Computed values

Ge6 Si5 Ta1 [C222] was studied in DFT (r2SCAN), where its formation energy equals 0.28 eV per atom.
Within MACE-MPA-0 (machine-learned potential), NbRuCo4 intermetallic [F-43m] is found to have a formation energy of -0.09 eV per atom.
Within DFT (r2SCAN), Br2 Ca1 Cl2 Rb2 [I4/mmm] is found to have a formation energy of -2.38 eV per atom.
Within hybrid DFT (HSE06), Ag2 Ba2 O2 Te2 Zn1 [I4/mmm] is found to have a formation energy of -1.42 eV per atom.
Within DFT (PBEsol), ZrNi2As2 (zirconium nickel arsenide) [I4/mmm] is found to have a formation energy of -0.60 eV per atom.
Within LAK, C2 Ge1 Si7 [Cm] (remark: doubtful: it includes the strain energy of another functional's geometry) is found to have a formation energy of 0.27 eV per atom.
Cr2HgN (chromium mercury nitride) [Pmmn] was studied in DFT (r2SCAN) (remark: doubtful: it includes the strain energy of another functional's geometry), where its formation energy equals -0.06 eV per atom.
Within SevenNet-l3i5 (machine-learned potential), CoNi3Au3In3 intermetallic [P3m1] is found to have a formation energy of -0.04 eV per atom.
Within DFT (LDA), Ru2NiCu5 intermetallic [P3m1] (remark: doubtful: it includes the strain energy of another functional's geometry) is found to have a formation energy of 0.18 eV per atom.
SnSe2 (stannic selenide) [P6_3/mmc] was studied in MACE-MPA-0 (machine-learned potential) (remark: doubtful: it includes the strain energy of another functional's geometry), where its formation energy equals -0.12 eV per atom. In experiments on SnSe2 (P-3m1), the formation enthalpy is -124.7 kJ/mol (298 K).
PdRuF6 (palladium ruthenium fluoride) [P-3] was studied in BEEF-vdW (remark: doubtful: it includes the strain energy of another functional's geometry), where its formation energy equals -1.51 eV per atom.
Within PET-OMat-S (machine-learned potential), Al2 In1 N1 Sb2 [Cm] is found to have a formation energy of -0.23 eV per atom.
Within DFT (r2SCAN), Sr2CoH5 [I4mm] is found to have a formation energy of -0.53 eV per atom.
C2H9N4Se4P [Cc] was studied in PBEsol+D3 (remark: doubtful: it includes the strain energy of another functional's geometry), where its formation energy equals -0.26 eV per atom.
Within DFT (PBEsol), Ba3SrTi4O10 (barium strontium titanium oxide) [I4/mmm] is found to have a formation energy of -2.98 eV per atom.
Within MS0, NiAuAgIn2 [P3m1] (remark: doubtful: it includes the strain energy of another functional's geometry) is found to have a formation energy of -0.09 eV per atom.
Within SevenNet-0 (machine-learned potential), Cu2ZnSnO4 (copper zinc tin oxide) [P-1] (P-1 ordered phase) is found to have a formation energy of -1.14 eV per atom.
BaSn intermetallic [Cmcm] was studied in DFT (LDA) (remark: doubtful: it includes the strain energy of another functional's geometry), where its formation energy equals -0.76 eV per atom.
Ru2NiSn intermetallic [P4/mmm] was studied in DFT (r2SCAN), where its formation energy equals 0.12 eV per atom.
Within MACE-MPA-0 (machine-learned potential), Co5Pt4Ni [P3m1] is found to have a formation energy of 0.02 eV per atom.
Within DFT (r2SCAN), Fe6Al2GaB6 (iron aluminum gallium boride) [C2/m] (remark: doubtful: it includes the strain energy of another functional's geometry) is found to have a formation energy of -0.23 eV per atom.
Mn3FePt2 intermetallic [P4/mmm] was studied in OFR2 (remark: doubtful: it includes the strain energy of another functional's geometry), where its formation energy equals -0.21 eV per atom.
Within MS2, Cd1 S2 Te2 Zn3 [R3m] (remark: doubtful: it includes the strain energy of another functional's geometry) is found to have a formation energy of -0.47 eV per atom.
Within DFT (PBEsol), Ti4CoCu3 intermetallic [I4mm] is found to have a formation energy of -0.15 eV per atom.
Cd2Ta2O7 (cadmium pyrotantalate) [C2/m] was studied in DFT (r2SCAN), where its formation energy equals -2.44 eV per atom.
Within DFT (PBEsol), AuNiS2 (gold nickel sulfide) [C2/c] is found to have a formation energy of -0.26 eV per atom.
Within hybrid DFT (HSE06), SrMnInP (strontium manganese indium phosphide) [P4/nmm] is found to have a formation energy of -0.62 eV per atom.
Nb2AgTe4 (niobium silver telluride) [P3m1] was studied in vdW-DF3-opt2, where its formation energy equals -0.31 eV per atom.
Within revTPSS, TiTa2Mo5 [I4/mmm] (remark: doubtful: it includes the strain energy of another functional's geometry) is found to have a formation energy of -0.14 eV per atom.
CrV2NbN4 (chromium vanadium niobium nitride) [R3m] was studied in MACE-MPA-0 (machine-learned potential), where its formation energy equals -0.87 eV per atom.
CsSnBiBr6 [P-31c] was studied in PET-OMAD-S+D3(BJ) (machine-learned potential) (remark: doubtful: it relaxed to a cell whose proportions differ from the given one's by over 8%), where its formation energy equals -1.22 eV per atom.
Hf3Zr3PtSb2 (hafnium zirconium platinum antimonide) [P-62m] was studied in hybrid DFT (HSE06) (remark: doubtful: it includes the strain energy of another functional's geometry), where its formation energy equals -0.85 eV per atom.